First-principles data

GGA-PBEsol gives Co₂Fe₂Mn (Fmmm) (biaxially strained by +0.75% in the (001) plane) a maximum first-shell bond length around iron of 2.438 angstrom and an ε_⊥ (normal to the (001) plane) of -0.540 %.

rev-vdW-DF2 gives FeNiSSe (Pmm2) a maximum first-shell bond length around iron of 2.603 angstrom.